{"compound": "Si28B24N54C8H10 model of amorphous SiBCN with 8 at.% hydrogen", "system": "reaction Si-N + HF → Si-F + H-N of one molecule with one Si-N bond, at one 1.83 Å bond picked for a low product, with the attacked Si bonded to 3 N and 1 C, and the leaving N to 1 B and 2 Si at angles of 97° and 127° to the bond", "method": "r²SCAN+rVV10", "remark": "this method missed its lab check on reaction energies; the glass is a bond-switching model; this glass's gap and easiest reactions may be those of defects", "net reaction energy E_rxn (reference: molecule in vacuum and empty glass matrix, negative values favorable) [eV]": -3.05}
{"compound": "the gas-phase dissociative electron attachment e⁻ + GeCl2(OH)2 → GeCl2(OH) + OH⁻", "method": "CCSD(T)//ωB97X-D3(BJ)", "remark": "not checked against measurements", "thermodynamic energy threshold E_thr at 0 K [eV]": 2.60}
{"compound": "hydroxylated α-quartz SiO2(0001) (9.7 geminal OH/nm²)", "system": "N atom (in C11H25HfN3; bonded to H, 2 C and Hf; donating an H bond to O; N-C 1.47 to 1.48 Å, N-Hf 2.31 Å) of reacted HfCp(NMe2)3 (turned into C11H25HfN3 (with H2 from the slab, on O)), adsorbed at a surface density of 0.70 × 10¹⁴ per cm²", "method": "r²SCAN on r²SCAN+rVV10 geometries", "remark": "other products may be lower", "ground-state Bader charge of N [e]": -1.27, "Bader charge on core-ionised N, counting the hole's positive charge [e]": -1.23, "number of electrons gained by the adsorbate on core-hole formation from Bader analysis, which overestimates the charge transfer": 0.11}
{"compound": "Si(111) with 100% of its topmost atoms present as Si–H (one H each)", "system": "band of the symmetric C-H stretch of CH3 bonded to Si (3 modes per cell) at the reacting site after the step Si-H* + SiMe3(NMe2) → Si-SiMe3* + HNMe2, supercell cross-section 1.2 nm²", "method": "DFT-PBEsol", "remark": "not checked against measurements; the product may have lower forms", "infrared intensity per cell for polarization perpendicular to the surface [km/mol]": 7.4}
{"compound": "amorphous 5:1:6 indium-gallium-zinc oxide", "system": "Ga atom (neighbours O at 1.82, 1.82, 1.84 and 1.88 Å; nearest metal Zn at 3.15 Å), defect-free, melt-quenched sample 4", "method": "r²SCAN ΔSCF", "remark": "not checked against measurements; a learned potential made the glass", "Ga 2p core-level binding energy shift relative to the Ga average in the defect-free film [eV]": 0.05}
{"compound": "Ti(CH3)Cl adsorbed on Al-terminated γ-TiAl(110)", "method": "RPBE//rev-vdW-DF2", "remark": "the same calculation in rev-vdW-DF2 missed its lab check; may include the slab's own magnetism", "energy of formation from Ti(s), CH4(g), HCl(g) and H2(g) [eV]": -1.27}
{"compound": "H2O2 oxidation of the Ge–Ge linkage of GeH2(OH)-GeH3 (a molecular model of germanium) in water", "system": "reactants plus 3 explicit H2O, etchant conc. 1 M, multistep oxidative route", "method": "LC-ωPBE-D3(BJ)/SMD//B3LYP-D4", "remark": "this method missed its lab check; ωB97M-V's barriers for Ge and SiGe are far above those from measured etch rates", "ΔG‡(25 °C, largest rise from reactants or any earlier minimum) [kJ mol⁻¹]": 171.2, "lg(k/s⁻¹) per bond from Eyring theory at 25 °C and c(etchant) = 1 mol/L": -17.2}
{"compound": "gaseous GeCl2(NEt2)", "system": "name: dichloro(diethylamido)germanium", "method": "B2GP-PLYP-D3(BJ)//ωB97X-D3(BJ)", "remark": "not checked against measurements", "IE_v [eV]": 8.18, "vertical EA [eV]": 2.05, "adiabatic electron affinity (AEA) [eV]": 2.97, "VDE of the anion [eV]": 3.78}
{"compound": "Co(CO)4 on Al/Co-terminated CoAl(110)", "method": "detailed balance with unit sticking on RPBE//rev-vdW-DF2", "remark": "the same calculation in rev-vdW-DF2 missed its lab check on binding energies; some starts fell apart, so it may be short-lived", "common logarithm of the desorption rate coefficient k_des in s⁻¹ at 200 °C": -6.3, "common logarithm of the desorption rate coefficient k_des in s⁻¹ at 300 °C": -2.0, "common logarithm of the desorption rate coefficient k_des in s⁻¹ at 400 °C": 1.0}
{"compound": "amorphous 1:1:4 indium-gallium-zinc oxide", "system": "O atom (neighbours In at 2.05 Å (which has 4 O), In at 2.25 Å (6 O), In at 2.27 Å (6 O), Zn at 2.28 Å (4 O); 1.96 Å from the defect) at an O vacancy (charge +2; the missing O was bonded to 1 In and 3 Zn; nearest metals Zn at 1.9 Å, Zn at 2.1 Å, In at 2.2 Å, Zn at 2.5 Å and Zn at 3.6 Å), broadened by 1 eV, energy scale aligned to the experimental peak of ZnO", "method": "r²SCAN with half a core hole", "remark": "not checked against measurements; a learned potential made the glass", "maximum cross-section σ_max of the 1st of 3 O K-edge absorption peaks [Mb]": 1.09, "X-ray absorption cross-section σ at the 2nd of 3 O K-edge peaks [Mb]": 1.11, "oxygen K-edge X-ray absorption cross section at peak 3 of 3 [Mb]": 0.80}
{"compound": "Si3Ge (P-4m2) with Sb on 2.08% of the Si sites (7.5×10²⁰ cm⁻³)", "system": "ordered alloy, periodic array of neutral dopants, site beside 2 Si and 2 Ge, at the undoped r2SCAN lattice, site symmetry mm2, no spin-orbit coupling", "method": "TASK on r²SCAN geometries", "remark": "the same calculation in HSE06 missed its lab check; another form is close in energy, and other methods may prefer it", "optical effective mass along the c axis (undoped host, rigid bands, same electron concentration) [m_0]": 0.404, "optical mass tensor component normal to c for undoped host bands rigidly filled to the same electron density [m_0]": 0.450}
{"compound": "GaAs (gallium arsenide)", "space_group": "F-43m", "system": "Ti on Ga's site at the coherent twin boundary on (111), rotation-type twin, total supercell charge +1", "method": "HSE06 on r²SCAN geometries (VASP)", "remark": "not checked against measurements; uncertain by about 0.005 eV from the potential step across the fault", "dopant segregation energy at the site closest to the fault plane, taken from the side of the polar fault with the lower dopant energy, negative values meaning segregation is favored [eV]": -0.062}